crystal  symmetry  system  functional  remark  result
Sn$_2$Si$_3$C$_4$Ge  Imm2  -  PBEsol  -  D(E) averaged from about 0.2 eV below to about 0.2 eV above E$_F$ 0.230 states/eV per atom
BiY$_2$SbO$_8$(010) surface  Cmmm  10.8 Å thin film  mTASK  -  conduction band minimum below the vacuum level 5.45 eV
Cu$_3$FrS$_2$  P$\bar{3}$m1  neutral S self-interstitial (S$_\text{i}$), pure-element reservoirs, 36-atom supercell  r²SCAN+D3(BJ)-ATM  -  formation energy E$_f$ 0.59 eV
MgHg5SeTe5  Cm  -  LDA  doubtful: it includes the strain energy of another functional's geometry  ΔH$_f$ -0.26 eV atom⁻¹
Bi$_2$Ir(001) surface  C2/m  5.8 Å thin film  vdW-DF-C09  doubtful: the cells may differ in a second way, such as a distortion that only some of them made, so their differences needn't come from the stated change  work function φ 4.11 eV
Pd$_3$V$_4$  P6/mmm  -  HSE06  -  D(E) averaged from about 0.4 eV below to about 0.4 eV above E$_F$ 0.722 states/eV per atom; highest Γ-point phonon frequency of the simulation cell 386.0 cm-1
beta-tin(II) telluride  -  I at the Te position (ITe), 1 in every 16 substituted  r²SCAN  doubtful: the cells may differ in a second way, such as a distortion that only some of them made, so their differences needn't come from the stated change  substitution energy E$_{sub}$ 0.49 eV
Au$_3$Sc(001) surface  Pmmn  14.9 Å thin film  TM  -  D(E) averaged from about 0.2 eV below to about 0.2 eV above E$_F$ 0.471 states/eV per atom
CuSrAs  -  (11$\bar{2}$0)-oriented film, thickness ≈ 8 Å, indices referred to the ordered cell, Bi substituted for the outermost As  HSE06  -  computed electronic band gap 0.00 eV
GaAl$_2$Ni$_6$Y$_6$  Immm  -  BEEF-vdW  doubtful: it includes the strain energy of another functional's geometry  ΔH$_{mix}$ relative to Y$_2$Ni$_2$Ga (Immm) and Y$_2$Ni$_2$Al (Immm) -0.489 meV per atom
Cu$_3$Au  Pmmm  Pd at the Au position (PdAu), 1 in every 8 substituted  PET-MAD-S 1.6 (machine-learned potential)  -  substitution energy E$_{sub}$ -0.34 eV
NiHf$_4$Ge$_4$  C2/m  vanadium at the Hf position (14-fold site), 1 in every 12 substituted  r²SCAN+rVV10+SOC  -  D(E) averaged from about 0.4 eV below to about 0.4 eV above E$_F$ 0.437 states/eV per atom